First-principles data

r2SCAN gives orthorhombic Sc3Se2S (Immm, No. 71) a linear strain along a (%) per 1% increase in volume of 0.37, a relative change in lattice constant b (%) for a volume expansion of 1% of 0.28 and a % change in c per 1% change in cell volume of 0.34.
r2SCAN gives ZnGeN2 (I-42d) a linear strain along a (%) per 1% increase in volume of 0.34 and a % change in c per 1% change in cell volume of 0.31.
r2SCAN+rVV10 gives rhombohedral indium telluride InTe (R3m, No. 160) a linear strain along a (%) per 1% increase in volume of 0.19 and a % change in c per 1% change in cell volume of 0.61.
r2SCAN gives monoclinic Pb2(SeO4)F2 (C2/c, No. 15) a linear strain along a (%) per 1% increase in volume of 0.35, a relative change in lattice constant b (%) for a volume expansion of 1% of 0.34 and a % change in c per 1% change in cell volume of 0.26.
r2SCAN predicts that orthorhombic Mg2GeSiN4 (Pmn2_1, No. 31) has a linear strain along a (%) per 1% increase in volume of 0.33, a relative change in lattice constant b (%) for a volume expansion of 1% of 0.32 and a % change in c per 1% change in cell volume of 0.35.
r2SCAN gives hexagonal aluminum zirconium nitride AlZr3N2 (P6_3/mmc, No. 194) a linear strain along a (%) per 1% increase in volume of 0.32 and a % change in c per 1% change in cell volume of 0.37.
r2SCAN gives ε-Ag3Sn a linear strain along a (%) per 1% increase in volume of 0.28, a relative change in lattice constant b (%) for a volume expansion of 1% of 0.38 and a % change in c per 1% change in cell volume of 0.34.
r2SCAN predicts that monoclinic Ba3Y2Cu2PtO10 (C2/m, No. 12) has a linear strain along a (%) per 1% increase in volume of 0.21, a relative change in lattice constant b (%) for a volume expansion of 1% of 0.31 and a % change in c per 1% change in cell volume of 0.44.
r2SCAN gives monoclinic gallium vanadium oxide GaVO4 (C2/m, No. 12) a linear strain along a (%) per 1% increase in volume of 0.23, a relative change in lattice constant b (%) for a volume expansion of 1% of 0.14 and a % change in c per 1% change in cell volume of 0.62.
r2SCAN predicts that Ag2MgSiS4 (I-4) has a linear strain along a (%) per 1% increase in volume of 0.32 and a % change in c per 1% change in cell volume of 0.37.
r2SCAN predicts that tetragonal Fe3Ni2 intermetallic (P4/mmm, No. 123) has a linear strain along a (%) per 1% increase in volume of 0.38 and a % change in c per 1% change in cell volume of 0.24.
r2SCAN gives Zr6CoGa2 (P-62m) a linear strain along a (%) per 1% increase in volume of 0.32 and a % change in c per 1% change in cell volume of 0.36.